## CoV2S6 [C2/m], at 300 K
r2SCAN+rVV10 results
phonon frequency below which 50% of the heat is carried: 71 cm⁻¹
phonon frequency below which 90% of the heat is carried: 191 cm⁻¹

## BaMg3(CO3)4 [R32], at 600 K
r2SCAN meta-GGA results
phonon frequency below which 50% of the heat is carried: 79 cm⁻¹
phonon frequency below which 90% of the heat is carried: 284 cm⁻¹

## Ni2MnSnO6 [R3, rhombohedral], 600 K
r2SCAN+U results
phonon frequency below which 50% of the heat is carried: 76 cm⁻¹
phonon frequency below which 90% of the heat is carried: 173 cm⁻¹

## SrCa4P8 [C2/m], at 600 K
r2SCAN meta-GGA results
phonon frequency below which 50% of the heat is carried: 63 cm⁻¹
phonon frequency below which 90% of the heat is carried: 173 cm⁻¹

## MoI3 [P63/mcm], at 600 K
r2SCAN+U+rVV10 results
phonon frequency below which 50% of the heat is carried: 28 cm⁻¹
phonon frequency below which 90% of the heat is carried: 113 cm⁻¹

## SrMn(PO4)2 [P-3, trigonal], 600 K
r2SCAN+U results
phonon frequency below which 50% of the heat is carried: 158 cm⁻¹
phonon frequency below which 90% of the heat is carried: 501 cm⁻¹

## LaAsP4 [P21/m, monoclinic], 300 K
r2SCAN meta-GGA results
phonon frequency below which 50% of the heat is carried: 47 cm⁻¹
phonon frequency below which 90% of the heat is carried: 120 cm⁻¹

## InAlN2 [Pna21], at 600 K
r2SCAN meta-GGA results
phonon frequency below which 50% of the heat is carried: 67 cm⁻¹
phonon frequency below which 90% of the heat is carried: 131 cm⁻¹

## FeZr3F15 [R-3c, rhombohedral], 300 K
r2SCAN+U results
phonon frequency below which 50% of the heat is carried: 63 cm⁻¹
phonon frequency below which 90% of the heat is carried: 196 cm⁻¹

## orthorhombic Eu2TiO5, 600 K
r2SCAN meta-GGA results
phonon frequency below which 50% of the heat is carried: 50 cm⁻¹
phonon frequency below which 90% of the heat is carried: 184 cm⁻¹

## Ga7AlP8 [F-43m, cubic], 600 K
r2SCAN meta-GGA results
phonon frequency below which 50% of the heat is carried: 55 cm⁻¹
phonon frequency below which 90% of the heat is carried: 101 cm⁻¹

## CdThMo3O12 [P63/m, hexagonal], 300 K
r2SCAN meta-GGA results
phonon frequency below which 50% of the heat is carried: 39 cm⁻¹
phonon frequency below which 90% of the heat is carried: 215 cm⁻¹

## Nd2Fe2O3Se2 [I4/mmm, tetragonal], 600 K
r2SCAN meta-GGA results
phonon frequency below which 50% of the heat is carried: 87 cm⁻¹
phonon frequency below which 90% of the heat is carried: 406 cm⁻¹

## CuSc5Se8 [F-43m, cubic], 600 K
r2SCAN meta-GGA results
phonon frequency below which 50% of the heat is carried: 34 cm⁻¹
phonon frequency below which 90% of the heat is carried: 86 cm⁻¹

## MgNi4O8 [R-3m, rhombohedral], 600 K
r2SCAN+U results
phonon frequency below which 50% of the heat is carried: 103 cm⁻¹
phonon frequency below which 90% of the heat is carried: 270 cm⁻¹

## LiSi2B [P42/nmc, tetragonal], 600 K
r2SCAN meta-GGA results
phonon frequency below which 50% of the heat is carried: 119 cm⁻¹
phonon frequency below which 90% of the heat is carried: 217 cm⁻¹

## Nd3NiAlS7 [P63, hexagonal], 300 K
r2SCAN meta-GGA results
phonon frequency below which 50% of the heat is carried: 37 cm⁻¹
phonon frequency below which 90% of the heat is carried: 85 cm⁻¹

## KZnAs [P63/mmc, hexagonal], 300 K
r2SCAN+rVV10 results
phonon frequency below which 50% of the heat is carried: 66 cm⁻¹
phonon frequency below which 90% of the heat is carried: 137 cm⁻¹

## monocalcium aluminate [P21/m, monoclinic], 300 K
r2SCAN meta-GGA results
phonon frequency below which 50% of the heat is carried: 115 cm⁻¹
phonon frequency below which 90% of the heat is carried: 342 cm⁻¹

## AlGeO3 [P-31m], at 300 K
r2SCAN meta-GGA results
phonon frequency below which 50% of the heat is carried: 79 cm⁻¹
phonon frequency below which 90% of the heat is carried: 193 cm⁻¹

## CuGaSiSe4 [I-4], at 600 K
r2SCAN meta-GGA results
phonon frequency below which 50% of the heat is carried: 37 cm⁻¹
phonon frequency below which 90% of the heat is carried: 59 cm⁻¹

## BaInP [Pnma, orthorhombic], 600 K
r2SCAN+rVV10 results
phonon frequency below which 50% of the heat is carried: 37 cm⁻¹
phonon frequency below which 90% of the heat is carried: 94 cm⁻¹

## trivanadium tetrasulfide [C2/m, monoclinic], 600 K
r2SCAN meta-GGA results
phonon frequency below which 50% of the heat is carried: 85 cm⁻¹
phonon frequency below which 90% of the heat is carried: 178 cm⁻¹

## bismuth selenide [P21/m, monoclinic], 300 K
r2SCAN+rVV10 results
phonon frequency below which 50% of the heat is carried: 23 cm⁻¹
phonon frequency below which 90% of the heat is carried: 90 cm⁻¹

## BaMnIrO6 [P312], at 600 K
r2SCAN+U results
phonon frequency below which 50% of the heat is carried: 60 cm⁻¹
phonon frequency below which 90% of the heat is carried: 212 cm⁻¹

## SrSc2O4 [Cmcm], at 300 K
r2SCAN meta-GGA results
phonon frequency below which 50% of the heat is carried: 88 cm⁻¹
phonon frequency below which 90% of the heat is carried: 252 cm⁻¹

## Ca3Ti2O7 [Cmc21, orthorhombic], 300 K
r2SCAN meta-GGA results
phonon frequency below which 50% of the heat is carried: 85 cm⁻¹
phonon frequency below which 90% of the heat is carried: 311 cm⁻¹

## Al5C3N [P63mc], at 600 K
r2SCAN meta-GGA results
phonon frequency below which 50% of the heat is carried: 164 cm⁻¹
phonon frequency below which 90% of the heat is carried: 381 cm⁻¹

## germanium selenide [R-3m, rhombohedral], 300 K
r2SCAN+rVV10 results
phonon frequency below which 50% of the heat is carried: 47 cm⁻¹
phonon frequency below which 90% of the heat is carried: 102 cm⁻¹

## C14H12Co3N2O12 [P-1, triclinic], 300 K
r2SCAN+rVV10 results
phonon frequency below which 50% of the heat is carried: 55 cm⁻¹
phonon frequency below which 90% of the heat is carried: 116 cm⁻¹

## Sr3Fe2(SeO3)6 [R-3c, rhombohedral], 300 K
r2SCAN+U results
phonon frequency below which 50% of the heat is carried: 41 cm⁻¹
phonon frequency below which 90% of the heat is carried: 84 cm⁻¹

## NaHoSe2 [R-3m, rhombohedral], 600 K
r2SCAN+rVV10 results
phonon frequency below which 50% of the heat is carried: 64 cm⁻¹
phonon frequency below which 90% of the heat is carried: 136 cm⁻¹